DFT results

At the r2SCAN level, WNiP2 (P63/mmc) shows an ε″ (interband, 3 eV) of 17 and an ε″ (interband, 5 eV) of 12.
According to HSE06, C8H12Cl2CuN6 (P21/c) has a computed energy gap of 3.58 eV.
At the r2SCAN level, Au2InGe (R-3m) shows a C_abs/V of a small sphere in water (400–700 nm) of 7.8 μm²/μm³ and a C_abs/V of a small sphere in water (700–1350 nm) of 1.6 μm²/μm³.
At the r²SCAN+rVV10 level, SeS2 (P1) shows an E_form of 0.04 eV atom⁻¹.
At the r²SCAN+U level, Na2CdNiCl6 (R3) shows a magnetic moment per atom of 0.00 μB/atom.
At the HSE06 level, Ba2Cu(OH)6 (P21/c) shows a computed direct band gap of 4.38 eV.
According to r2SCAN, Ca2Pt4InAl3 (P-4m2) has a bare Drude plasma energy of 4.97 eV, a smallest eigenvalue of the unscreened plasma frequency tensor of 3.85 eV, an energy of the lowest plasmon mode of 11.12 eV, a plasmonic FOM (−Re ε/Im ε) at 633 nm of 0.97, an opaque-surface solar absorptance α_sol of 29 % and a visible transmittance T_vis at a film thickness of 10 nm of 35 %.
According to r2SCAN, Y2AgZn4Al3 (P-4m2) has an EFG tensor eigenvalue Vzz for Y of 3.82 ×10²¹ V/m², a η of the EFG at Y of 0.28, an EFG tensor eigenvalue Vzz for Ag of -1.60 ×10²¹ V/m² and a η of the EFG at Ag of 0.00.
According to r²SCAN+U, Li4MnTiW2O12 (P1) has an energy above the convex hull of 36 meV per atom and a calculated density of 5.90 g cm⁻³.
According to r2SCAN, Sr2Pd4Ge3Sb (P-4m2) has a Fermi-level density of states of 0.45 per eV per atom.
According to r2SCAN, Sc8Cu2In (C2/m) has a magnetization of 0.054 T and an electron spin polarisation at εF of 4 %.
According to r2SCAN, SrGa2Al6 (P4/mmm) has an ε″ (interband, 0.5 eV) of 59, an ε″ (interband, 0.75 eV) of 47, an ε″ (interband, 1 eV) of 50, an ε″ (interband, 1.25 eV) of 54, an ε″ (interband, 1.5 eV) of 47 and an ε″ (interband, 2 eV) of 42.
According to r²SCAN+U, Mg30ZnCrO32 (P4/mmm) has an average net Bader charge per Mg atom of 1.74 e, an average net Bader charge per Zn atom of 1.29 e, an average net Bader charge per Cr atom of 1.42 e and an average net Bader charge per O atom of -1.72 e.
According to r²SCAN+U, Li4Cr3Ti2V3O16 (P1) has a volume per atom of 9.8 Å³ per atom.
According to r²SCAN with spin–orbit coupling, Sr2InReN4 (P-1) has a spin splitting of the valence band of 0.00 meV, a linear-in-k valence-band spin-splitting parameter of 0.00 eV Å, a spin-splitting energy ΔE (CB) of 0.00 meV and a conduction-band spin-splitting constant α of 0.00 eV Å.
According to r²SCAN+U shifted to the HSE06 gap, TlNiGaO4 (Imma) has a static refractive index n(0) of 2.14, an electronic dielectric constant of 4.56, an optical constant n at 589 nm of 2.24, a long-wavelength Δn of 0.026, a birefringence Δn at 589 nm of 0.025 and a lowest photon energy with direct absorption coefficient α_dir ≥ 1 μm⁻¹ of 2.80 eV.
According to r²SCAN+rVV10, Ba2CuZrTe5 (Cmc21) has a partial DOS of Ba 5d states at EF per eV and Ba atom of 0.069, a partial DOS of Cu 3d states at EF per eV and Cu atom of 0.42, a partial DOS of Zr 4d states at EF per eV and Zr atom of 0.24, a partial DOS of Te 5s states at EF per eV and Te atom of 0.003 and a partial DOS of Te 5p states at EF per eV and Te atom of 0.53.
According to r²SCAN+rVV10, La3AuN (P4/mbm) has a C_abs/V of a small sphere in water (400–700 nm) of 29 μm²/μm³ and a C_abs/V of a small sphere in water (700–1350 nm) of 7.0 μm²/μm³.
According to r2SCAN, Cs2ZnPb (Cmcm) has an electron effective mass along [001] of 0.19 m_e, an electron effective mass along b of 0.20 m_e and an electron effective mass along a of 0.21 m_e.
At the r2SCAN level, Cu2PtGa (P4/mmm) shows a ⟨V_Bader⟩(Cu) of 11.2 Å³, a ⟨V_Bader⟩(Pt) of 18.6 Å³ and a ⟨V_Bader⟩(Ga) of 11.6 Å³.
According to r2SCAN, Lu3Y13O24 (P1) has a ⟨V_Bader⟩(Lu) of 12.4 Å³, a ⟨V_Bader⟩(Y) of 12.9 Å³ and a ⟨V_Bader⟩(O) of 16.0 Å³.
According to r2SCAN, Ta2V3Ge (R-3m) has a first-neighbor distance r(V–V) of 2.48 angstrom, a V–Ge nearest-neighbor distance of 2.55 angstrom and a Ta–Ge nearest-neighbor distance of 2.91 angstrom.
At the r²SCAN+rVV10 level, BaMgSb2 (I4/mmm) shows a Mg–Sb nearest-neighbor distance of 2.87 angstrom, a first-neighbor distance r(Sb–Sb) of 3.21 angstrom and a Ba–Sb nearest-neighbor distance of 3.57 angstrom.
At the r²SCAN shifted to the HSE06 gap with spin–orbit coupling level, LaBi3O4I4 (Amm2) shows a refractive index for 589 nm light polarised parallel to the a-axis of 3.08, a refractive index nb at 589 nm of 3.07 and an index of refraction along c at a wavelength of 589 nm of 2.70.
According to r2SCAN, LaScPt2Ga2 (P-3m1) has an EFG tensor eigenvalue Vzz for La of -8.58 ×10²¹ V/m², a η of the EFG at La of 0.00, a La NQCC (absolute value) of 42.7 MHz, a highest zero-field quadrupole resonance frequency of the La nuclei of 9.15 MHz, an EFG tensor eigenvalue Vzz for Sc of 1.17 ×10²¹ V/m² and a η of the EFG at Sc of 0.00.
According to r2SCAN, InGaRhS4 (Imma) has a mean imaginary dielectric constant ε₂ due to interband transitions at wavelengths of 800 to 2500 nm of 9.6.
At the r²SCAN+rVV10 level, CoTaTe4 (Pmn21) shows a plasma frequency of 0.97 eV, a square root of the mean-square Fermi velocity of 2.58 ×10⁵ m/s, a ρ0 × λ of 150 ×10⁻¹⁶ Ω m², a plasma frequency along the direction where it is lowest of 0.67 eV, a maximum plasma frequency of 1.29 eV and a best-axis ρλ of 84.4 ×10⁻¹⁶ Ω m².
According to r2SCAN, Mg3ZrIn4 (I4/mmm) has a B0 of 62 GPa.
At the r²SCAN+rVV10 level, BaMnSbF (P4/nmm) shows an average net Bader charge per Ba atom of 1.55 e, an average net Bader charge per Mn atom of 0.67 e, an average net Bader charge per Sb atom of -1.35 e and an average net Bader charge per F atom of -0.86 e.
At the r2SCAN level, Pd2CuIn (I4/mmm) shows a mean imaginary dielectric constant ε₂ due to interband transitions at wavelengths of 800 to 2500 nm of 13.
At the r2SCAN level, MgCoZn2 (I4/mmm) shows a resistivity–mean free path product along the worst axis of 25.4 ×10⁻¹⁶ Ω m² and a degree of transport spin polarisation of 91 %.
According to r²SCAN+rVV10, BaIn2P2 (P21/c) has an In–P nearest-neighbor distance of 2.58 angstrom and a Ba–P nearest-neighbor distance of 3.19 angstrom.